compound	space group	theory	result	experiment
orthorhombic FeAt2	Ibam	r²SCAN+rVV10 shifted to the HSE06 gap	n(0) 2.47; optical dielectric constant 6.12; double refraction at long wavelengths 0.370; optical birefringence at 589 nm 0.221; lowest photon energy with direct absorption coefficient α_dir ≥ 1 μm⁻¹ 1.87 eV; calculated absorption onset energy minus bandgap 0.04 eV	-
monoclinic C14H12N4O3S	P21	r²SCAN+rVV10 shifted to the HSE06 gap	n(0) 1.88; optical dielectric constant 3.53; n(589 nm) 1.95; double refraction at long wavelengths 0.440; optical birefringence at 589 nm 0.509; Abbe coefficient 14	-
monoclinic BaInTaO5	C2/c	r²SCAN shifted to the HSE06 gap	n(0) 1.96; optical dielectric constant 3.84; n(589 nm) 2.00; double refraction at long wavelengths 0.023; optical birefringence at 589 nm 0.027; Abbe coefficient 30	-
triclinic (HCl)2(Br2)	P-1	r²SCAN+rVV10 shifted to the HSE06 gap	n(0) 1.86; optical dielectric constant 3.45; n(589 nm) 1.92; double refraction at long wavelengths 0.668; optical birefringence at 589 nm 0.789; lowest photon energy with direct absorption coefficient α_dir ≥ 1 μm⁻¹ 3.79 eV	-
monoclinic Rb2BaZn2Se4	C2/m	r²SCAN+rVV10 shifted to the HSE06 gap	n(0) 2.17; optical dielectric constant 4.69; n(589 nm) 2.29; double refraction at long wavelengths 0.048; optical birefringence at 589 nm 0.049; lowest photon energy with direct absorption coefficient α_dir ≥ 1 μm⁻¹ 2.77 eV	-
monoclinic RbLiWBr6	C2/c	r²SCAN+U+rVV10 shifted to the HSE06 gap	n(0) 1.96; optical dielectric constant 3.84; n(589 nm) 2.09; double refraction at long wavelengths 0.036; optical birefringence at 589 nm 0.076; lowest photon energy with direct absorption coefficient α_dir ≥ 1 μm⁻¹ 1.44 eV	-
monoclinic C12H20N2O2	C2/c	r²SCAN+rVV10 shifted to the HSE06 gap	n(0) 1.61; optical dielectric constant 2.60; n(589 nm) 1.63; double refraction at long wavelengths 0.075; optical birefringence at 589 nm 0.082; Abbe coefficient 59	-
monoclinic CdSn2O2IBr	Cm	r²SCAN+rVV10 shifted to the HSE06 gap	n(0) 2.35; optical dielectric constant 5.54; n(589 nm) 2.52; double refraction at long wavelengths 0.227; optical birefringence at 589 nm 0.347; lowest photon energy with direct absorption coefficient α_dir ≥ 1 μm⁻¹ 2.58 eV	-
tetragonal ordered Cs0.5Rb0.5EuSb	P4mm	r²SCAN+rVV10 shifted to the HSE06 gap	n(0) 2.47; optical dielectric constant 6.10; n(589 nm) 2.32; double refraction at long wavelengths 0.119; optical birefringence at 589 nm 0.153; lowest photon energy with direct absorption coefficient α_dir ≥ 1 μm⁻¹ 1.52 eV	-
tetragonal Hg2GeS4	I-4	r²SCAN shifted to the HSE06 gap	n(0) 2.62; optical dielectric constant 6.86; n(589 nm) 2.99; double refraction at long wavelengths 0.064; optical birefringence at 589 nm 0.083; lowest photon energy with direct absorption coefficient α_dir ≥ 1 μm⁻¹ 2.04 eV	-
HfS2	P63/mmc	r²SCAN+rVV10 shifted to the HSE06 gap	n(0) 2.63; optical dielectric constant 6.93; n(589 nm) 2.93; double refraction at long wavelengths 0.347; optical birefringence at 589 nm 0.451; lowest photon energy with direct absorption coefficient α_dir ≥ 1 μm⁻¹ 2.61 eV	HfS2 (CdI2 type, P-3m1): electronic permittivity 5.3 (in the basal plane, 298 K, infrared reflectance); HfS2 (P-3m1): refractive index 2.49
rhombohedral Gd2MgCoO6	R-3	r²SCAN+U shifted to the HSE06 gap	n(0) 2.33; optical dielectric constant 5.45; n(589 nm) 2.48; double refraction at long wavelengths 0.036; optical birefringence at 589 nm 0.020; Abbe coefficient 9.6	-
orthorhombic Ra2YCu2CoO7	Pmmm	r²SCAN+U shifted to the HSE06 gap	n(0) 2.47; optical dielectric constant 6.08; n(589 nm) 3.04; double refraction at long wavelengths 0.424; optical birefringence at 589 nm 0.939; lowest photon energy with direct absorption coefficient α_dir ≥ 1 μm⁻¹ 2.27 eV	-
monoclinic BaMo2(P2O7)2	C2/c	r²SCAN+U shifted to the HSE06 gap	n(0) 1.77; optical dielectric constant 3.14; n(589 nm) 1.80; double refraction at long wavelengths 0.025; optical birefringence at 589 nm 0.028; Abbe coefficient 42	-
rhombohedral NpSnCl6	R-3	r²SCAN+rVV10 shifted to the HSE06 gap	n(0) 2.03; optical dielectric constant 4.14; n(589 nm) 2.17; double refraction at long wavelengths 0.022; optical birefringence at 589 nm 0.038; lowest photon energy with direct absorption coefficient α_dir ≥ 1 μm⁻¹ 2.54 eV	-
Sr2CePaO6	P21/c	r²SCAN shifted to the HSE06 gap	n(0) 1.86; optical dielectric constant 3.48; n(589 nm) 1.89; double refraction at long wavelengths 0.012; optical birefringence at 589 nm 0.007; Abbe coefficient 31	-
triclinic Cu2Mn3Ti(PO4)6	P1	r²SCAN+U shifted to the HSE06 gap	n(0) 1.91; optical dielectric constant 3.65; n(589 nm) 2.04; double refraction at long wavelengths 0.107; optical birefringence at 589 nm 0.132; lowest photon energy with direct absorption coefficient α_dir ≥ 1 μm⁻¹ 2.25 eV	-
monoclinic ordered Na0.25Li0.75VO3	C2	r²SCAN shifted to the HSE06 gap	n(0) 1.97; optical dielectric constant 3.87; n(589 nm) 2.03; double refraction at long wavelengths 0.136; optical birefringence at 589 nm 0.138; Abbe coefficient 23	-
monoclinic BiTi4S8	C2	r²SCAN shifted to the HSE06 gap	n(0) 3.57; optical dielectric constant 12.8; n(589 nm) 3.33; double refraction at long wavelengths 0.875; optical birefringence at 589 nm 1.239; lowest photon energy with direct absorption coefficient α_dir ≥ 1 μm⁻¹ 1.07 eV	-
monoclinic C3H5N9O4	P21/m	r²SCAN+rVV10 shifted to the HSE06 gap	n(0) 1.96; optical dielectric constant 3.86; n(589 nm) 2.12; double refraction at long wavelengths 0.898; optical birefringence at 589 nm 1.171; lowest photon energy with direct absorption coefficient α_dir ≥ 1 μm⁻¹ 2.63 eV	-
monoclinic K3NdDy2O6	C2/m	r²SCAN shifted to the HSE06 gap	n(0) 1.82; optical dielectric constant 3.30; n(589 nm) 1.85; double refraction at long wavelengths 0.080; optical birefringence at 589 nm 0.087; Abbe coefficient 40	-
C6H5N2O6Rb	P21/c	r²SCAN+rVV10 shifted to the HSE06 gap	n(0) 1.93; optical dielectric constant 3.72; n(589 nm) 2.12; double refraction at long wavelengths 0.762; optical birefringence at 589 nm 1.113; lowest photon energy with direct absorption coefficient α_dir ≥ 1 μm⁻¹ 2.92 eV	-
Ce2PuTaN6	P21/c	r²SCAN shifted to the HSE06 gap	n(0) 3.51; optical dielectric constant 12.3; n(589 nm) 4.15; double refraction at long wavelengths 0.193; optical birefringence at 589 nm 0.309; lowest photon energy with direct absorption coefficient α_dir ≥ 1 μm⁻¹ 1.77 eV	-
triclinic TbCuW2O8	P-1	r²SCAN shifted to the HSE06 gap	n(0) 2.23; optical dielectric constant 4.98; n(589 nm) 2.35; double refraction at long wavelengths 0.175; optical birefringence at 589 nm 0.251; Abbe coefficient 10	-
triclinic C11H16N2O3	P-1	r²SCAN+rVV10 shifted to the HSE06 gap	n(0) 1.72; optical dielectric constant 2.97; n(589 nm) 1.76; double refraction at long wavelengths 0.290; optical birefringence at 589 nm 0.344; Abbe coefficient 23	-
orthorhombic SrZr4N6	Cmcm	r²SCAN shifted to the HSE06 gap	n(0) 2.90; optical dielectric constant 8.41; n(589 nm) 3.21; double refraction at long wavelengths 0.213; optical birefringence at 589 nm 0.345; lowest photon energy with direct absorption coefficient α_dir ≥ 1 μm⁻¹ 1.55 eV	-
orthorhombic KGd(CO3)F2	Fddd	r²SCAN shifted to the HSE06 gap	n(0) 1.59; optical dielectric constant 2.52; n(589 nm) 1.60; double refraction at long wavelengths 0.083; optical birefringence at 589 nm 0.087; Abbe coefficient 84	-
tetragonal ordered K2.75Li0.25MnO4	I-42m	r²SCAN+U shifted to the HSE06 gap	n(0) 1.76; optical dielectric constant 3.09; n(589 nm) 1.80; double refraction at long wavelengths 0.001; optical birefringence at 589 nm 0.002; Abbe coefficient 22	-
orthorhombic Si	P2221	r²SCAN shifted to the HSE06 gap	n(0) 3.41; optical dielectric constant 11.6; n(589 nm) 4.03; double refraction at long wavelengths 0.073; optical birefringence at 589 nm 0.128; lowest photon energy with direct absorption coefficient α_dir ≥ 1 μm⁻¹ 1.96 eV	Si (Fd-3m): refractive index 3.42 (at 4000 nm), electronic permittivity 11.9 (optical frequency)
tetragonal LiAl2PN4	I-42m	r²SCAN shifted to the HSE06 gap	n(0) 1.98; optical dielectric constant 3.93; n(589 nm) 2.01; double refraction at long wavelengths 0.038; optical birefringence at 589 nm 0.043; Abbe coefficient 45	-
Na3La2PuS6	C2/m	r²SCAN+rVV10 shifted to the HSE06 gap	n(0) 2.15; optical dielectric constant 4.60; n(589 nm) 2.23; double refraction at long wavelengths 0.145; optical birefringence at 589 nm 0.175; lowest photon energy with direct absorption coefficient α_dir ≥ 1 μm⁻¹ 2.91 eV	-
triclinic CdBrCl2	P-1	r²SCAN+rVV10 shifted to the HSE06 gap	n(0) 1.78; optical dielectric constant 3.18; n(589 nm) 1.82; double refraction at long wavelengths 0.171; optical birefringence at 589 nm 0.187; lowest photon energy with direct absorption coefficient α_dir ≥ 1 μm⁻¹ 3.84 eV	-